Computed values

ωB97M-V//ωB97X-D3(BJ) gives the gas-phase protolysis Cu(hfac)(vtms) + N2H4 → Cu(NH2NH)(vtms) + Hhfac (Hhfac: hexafluoroacetylacetone (enol), hfac: hexafluoroacetylacetonate, vtms: vinyltrimethylsilane, SiC5H12) (remark: this method missed its lab check on transition metals' reaction enthalpies) an enthalpy of reaction at 298 K of 160.6 kJ/mol, a reaction Gibbs energy Δ$_{r}$G at 100 °C and 1 bar of 150.2 kJ/mol, a reaction Gibbs energy Δ$_{r}$G at 200 °C and 1 bar of 146.7 kJ/mol, a reaction Gibbs energy Δ$_{r}$G at 300 °C and 1 bar of 143.2 kJ/mol and a reaction Gibbs energy Δ$_{r}$G at 400 °C and 1 bar of 139.5 kJ/mol.